aqueous SiF3-OSiH3 + HF2⁻ reaction (Si–O cleavage, SiO2 cluster model), 3 extra explicit H2O, [etchant] = 1 M, associative pathway; DLPNO-CCSD(T)/CBS//B3LYP-D4 plus ωB97M-V/SMD solvation (remark: this method missed its lab check); free energy of activation ΔG_act (25 °C, max. rise from reactants or any prior minimum) 24.0 kJ mol⁻¹; lg(k/s⁻¹) per bond from Eyring theory at 25 °C and c(etchant) = 1 mol/L 8.6
clean InN (10-10), reaction SiH4(g) → SiH3* + H* (dissociative adsorption; SiH3 goes to the In atom and H to the N atom) at two top atoms that face each other across a trough (bare In and bare N), surface cell area 1.61 nm²; rev-vdW-DF2//r²SCAN+rVV10 (remark: not checked against measurements; other bonds change too; the product isn't quite the equation's); E(product) − E(separated reactants) -0.87 eV
HZO (Pc), La incorporated on the Hf sublattice paired with an O vacancy, polar orthorhombic phase, Hf and Zr in alternate (001) planes, charge +1, on the O site with 2 Hf at 2.04 to 2.13 Å and 1 Zr at 2.17 Å, atom: O with 2 Zr at 2.11 to 2.24 Å, 1 Hf at 2.15 Å and 1 La at 2.44 Å, 2.4 Å from the defect; DFT (r2SCAN); net Bader charge on O in the ground state -1.34 e; shift in the QTAIM atomic charge of O from its value in the defect-free crystal 0.00 e
thermal Ru ALD (precursor: Ru(acac)2(CO)2, reactant: O3, substrate: Ru(10-11)), doses: 10 Pa for 2 s then 100 Pa for 10 s, with 5 s purges, acac: acetylacetonate; a mean-field microkinetic model on rev-vdW-DF2 (worse than guessing on published processes) (remark: this model missed its lab check; the precursor already loosens a ligand as it lands; the model has no sink for the precursor's carbon, so any that stays limits growth; saturation is unsure, as dense layers rebuild the surface; self-limited growth); net Ru deposition per ALD cycle at 200 °C 1.9 atoms/nm²; net Ru deposition per ALD cycle at 300 °C 3.2 atoms/nm²; net Ru deposition per ALD cycle at 400 °C 3.8 atoms/nm²
gallium(III) nitride, Fe incorporated on the Ga sublattice paired with Be in an interstitial position, charge +2, spin 5/2, about Cs symmetry, nucleus: Ga with 4 N at 1.94 to 1.96 Å, 3.22 Å from the atom with the most spin, mean of 2 alike; r²SCAN on HSE06 geometries (remark: the isotropic part lacks core polarization; in a test radical the isotropic part was over 25% off the all-electron value); ⁶⁹Ga isotropic hyperfine coupling 5.75 MHz; b(⁶⁹Ga) (axial hf term, A∥ = a + 2b) 1.14 MHz
amorphous indium-gallium oxide (1:1 In:Ga), O atom (bonded to 2 In and 1 Ga; 3.68 Å from the defect) at an O vacancy with one H 3.0 Å away (charge +1; as H on metal; the missing O was bonded to 2 In and 2 Ga; the metals nearest to the vacant site are In at 2.2 Å, Ga at 2.4 Å, Ga at 2.4 Å, In at 2.8 Å and Ga at 3.4 Å); DFT (r2SCAN) (remark: such values missed their lab check; a learned potential made the glass); C_Q (e²qQ/h) of ¹⁷O 4.62 MHz; electric field gradient asymmetry parameter 0.66
regular C-C bond with added S near the interface of SiO2 on the polar faces of 4H-SiC (model 4), distance from interface 1 1.1 Å, within 4H-SiC, (0001) Si-face in contact with SiO2; hybrid DFT (HSE06) (remark: one site in one model; the defect moves or rebonds away from this site; this method missed its lab check); +2/0 CTL referenced to the 4H-SiC VBM 0.18 eV
ligand dissociation Al(CH3CH(CH2)CH3)2Cl(ad) → Al(CH3CH(CH2)CH3)Cl(ad) + CH3CH(CH2)CH3(ad) on NiAl(100) (Al-terminated); harmonic transition-state theory on RPBE//rev-vdW-DF2; decadic logarithm of the forward rate coefficient in s⁻¹ at 200 °C 9.2; decadic logarithm of the forward rate coefficient in s⁻¹ at 300 °C 9.8; decadic logarithm of the forward rate coefficient in s⁻¹ at 400 °C 10.2; log10 of the reverse rate coefficient in s⁻¹ per surface site at 300 °C, for unit coverages of the reacting species 2.8; log10 of the reactive sticking probability at 300 °C -2.4